crystal  space group  system  functional  electron work function [eV]
MgAu₂Bi  P4/mmm  (110) facet, 9.7-Å-thick slab  HSE06 hybrid DFT  4.09
La₅Pt₂  C2/c  (001) facet, 3.6-Å-thick slab  SG4  2.58